Computed values

Compound & Space group & Theory & m$_{e}$* [m₀] \\
\hline
orthorhombic AgZrF$_{5}$ & Immm & r2SCAN meta-GGA & 0.70 \\
monoclinic Rb$_{2}$ReO$_{4}$ & C2/m & r2SCAN meta-GGA & 6.10 \\
Cs2AsTe3 & P21/c & r2SCAN+rVV10 & 0.80 \\
tetragonal CaZnSi$_{2}$N$_{4}$ & I-4 & r2SCAN meta-GGA & 0.37 \\
orthorhombic SrCa$_{2}$Se$_{3}$ & Immm & r2SCAN+rVV10 & 0.40 \\
cubic Cs$_{2}$BaCdI$_{6}$ & Fm-3m & r2SCAN+rVV10 & 0.37 \\
triclinic C$_{9}$H$_{10}$Br$_{2}$N$_{2}$O$_{3}$ & P-1 & r2SCAN+rVV10 & 12.00 \\
monoclinic Tl2Ce2US6 & C2/m, no. 12 & r2SCAN+rVV10 & 39.00 \\
Ca3MoO6 & C2/m & r2SCAN meta-GGA & 1.40 \\
monoclinic K$_{2}$Mn(SO$_{4}$)F$_{3}$ & P2$_{1}$/c & r2SCAN+U & 28.00 \\
monoclinic Rb$_{3}$KSb$_{2}$O$_{5}$ & Cm & r2SCAN meta-GGA & 1.60 \\
monoclinic AgMoCl$_{4}$ & C2/c & r2SCAN+U+rVV10 & 3.60 \\
AlPSe3S & P1 & r2SCAN+rVV10 & 0.66 \\
cubic HfIrCuSn & F-43m & r2SCAN meta-GGA & 1.20 \\
In2ZrCl5F & I4mm & r2SCAN+rVV10 & 1.80 \\
CaGa2Br8 & C2/m & r2SCAN+rVV10 & 0.53 \\